[r2SCAN] IrLaO6Rh [P312, #149] (remark: not the ground state; doubtful): enthalpy of formation = -1.71 eV per atom
[OFR2] IrO6Sc2 [P42/mnm, #136]: N(E) within ~0.4 eV of EF = 0.603 states/eV per atom
[r2SCAN] CoCrP2 [P21/m]: minimum interatomic distance = 2.232 Å
[PBEsol] MgZrZn2 [P4/mmm]: N(E) within ~0.2 eV of EF = 0.518 states/eV per atom, Fermi-surface average of vF = 5.122 10⁵ m/s, Hill-averaged shear modulus GH = 40.87 GPa, Hill-averaged Young's modulus = 104.9 GPa, elastic tensor component C11 = 110.1 GPa, elastic tensor component C12 = 67.16 GPa
[WC] ordered BaZr0.5Ti0.5N2 [P4mm, #99], neutral Zr_Ba (14-fold site), supercell size: 32 atoms (remark: doubtful): net spin magnetisation per cell = 0.416 μB, maximum spin magnetic moment on a single atom = 0.053 μB
[HSE12s] Ti2In5, (100) film, about 10 Å thick (remark: doubtful: the cells may be in different spin or electronic states, so their differences needn't come from the stated change): workfunction = 3.93 eV
[PBEsol] Ag3Ga2Sr(110) [C2/m, #12], 4.1-Å-thick slab: specific surface energy = 0.93 J m-2
[HSE06] Ag2GeMgTe4(100) [I-42m, #121], 12.7-Å-thick slab: calculated minimum direct band gap = 0.961 eV
[r2SCAN+SOC] Ca3Co4Ga2(010) [C2/m, #12], 4.1-Å-thick slab: N(E) within ~0.2 eV of EF = 0.559 states/eV per atom, maximum spin magnetic moment on a single atom = 1.792 μB, largest absolute orbital contribution to an atom's magnetic moment = 0.084 μB
[PBEsol] PtSeTe(11-20) [P3m1, #156], 9.9-Å-thick slab: workfunction = 4.77 eV
[PBEsol] MgRh4TiZn2 [P4/mmm, #123], Ga_Zn (site 1 of 2), 1 out of 8: substitutional energy = -1.10 eV
[AM05] Ge3Ti2Zn(010) [Amm2, #38], 3.7-Å-thick slab: workfunction = 4.08 eV
[PBEsol+D3(BJ)] In4P2AsSb [Cm], Si substituting for P (site 3 of 4), 1 in 8 (remark: doubtful: it includes the strain energy of another functional's geometry): substitutional energy = 1.31 eV
[HSE06] CoRh2W, (100) surface slab, ~8 Å slab cut parallel to {0001} of the hexagonal parent structure, with Mo occupying the outermost Co sites: N(E) within ~0.2 eV of EF = 0.533 states/eV per atom, spin polarisation near the Fermi level = -0.86 %, maximum spin magnetic moment on a single atom = 2.061 μB
[PBEsol+DMFT] Co3Rh [P63/mmc, #194], Fe_Co, 1 out of 18: largest screened d-shell local moment in the paramagnetic phase = 1.796 μB, maximum short-time (τ = 0) d-shell moment = 2.412 μB
[r2SCAN] CdO7Zn6 [C2, #5], neutral V_O (site 3 of 4), supercell size: 28 atoms: average outward relaxation of the first-neighbor shell around the defect = -0.185 Å, largest host-atom relaxation distance = 0.215 Å
[optB88-vdW] Al5AsSe4 [Immm, #71]: N(E) within ~0.4 eV of EF = 0.344 states/eV per atom
[MS-B86bl] Ba2Cu2Se5Th(010) [C2/m, #12], 8.4-Å-thick slab (remark: doubtful: it includes the strain energy of another functional's geometry): specific surface energy = 0.50 J m-2
[PBEsol] Ag2As2Si [I-42d, #122]: enthalpy of formation = 0.04 eV per atom
[PBEsol] CoFe6Ni3 [P4mm, #99]: N(E) within ~0.4 eV of EF = 1.109 states/eV per atom, spin polarisation near the Fermi level = -5.85 %, maximum spin magnetic moment on a single atom = 2.532 μB
[DD-RSH-CAM] GeS2 [Fdd2], Zn substituting for Ge (site 1 of 2), 1 in 12: calculated largest Eg near the Fermi energy = 3.744 eV, calculated energy of the lowest unoccupied state relative to the highest occupied state = 3.744 eV; vs measured: undoped GeS2 (amorphous): optical gap = 3.07 eV
[PBEsol] Ca2GaP3Pt7 [I-4m2, #119], neutral O_i, supercell size: 26 atoms: N(E) within ~0.4 eV of EF = 0.339 states/eV per atom
[HSE06] Ca3Cu7Zn2 [C2/m], neutral Cu vacancy (6-fold site), 36-atom cell, from the pure elements (remark: doubtful: it includes the strain energy of another functional's geometry): formation enthalpy = 1.00 eV
[PBEsol] Mg2Sc2MnS6 [C2/m], (110) surface, 10.4 Å film: maximum spin magnetic moment on a single atom = 4.155 μB
[SG4] ScZr2Au6 [C2/m], (100) surface, 8.6 Å film (remark: doubtful: it includes the strain energy of another functional's geometry): specific surface energy = 1.97 J m-2
[PBEsol+DMFT] S8V5 [C2/m, #12]: largest screened d-shell local moment in the paramagnetic phase = 1.885 μB, maximum short-time (τ = 0) d-shell moment = 2.358 μB
[LDA+U] H4NiRb2, (100) surface slab, around 9 Å in thickness, indices relative to the ordered structure's axes, outermost H exchanged for Cl: ionization potential = 5.43 eV
[PET-OMat-S (machine-learned potential)] BiNbZr6 [Amm2, #38]: Debye temperature from elastic constants = 187.3 K
[r2SCAN] Co5GeMn6(010) [Cmmm, #65], 18.1-Å-thick slab: workfunction = 4.34 eV
[r2SCAN] Fe4Ni5, (100) film, about 11 Å thick ({110} on the underlying cubic axes): total magnetic moment per atom = 1.69 μB/atom
[PBEsol] TiV3N [P4/mmm]: N(E) within ~0.4 eV of EF = 0.998 states/eV per atom, Hill-averaged shear modulus GH = 46.34 GPa, Hill-averaged Young's modulus = 130.0 GPa, polycrystalline Poisson's ratio ν (Hill average) = 0.403, polycrystalline longitudinal sound velocity = 7.003 km/s, transverse wave speed cT in a polycrystalline solid = 2.825 km/s
[HSE06] CdHg5STe5 [Cm, #8], neutral H_i, 36-atom supercell, elemental reference states (remark: doubtful: it includes the strain energy of another functional's geometry): formation enthalpy = 0.67 eV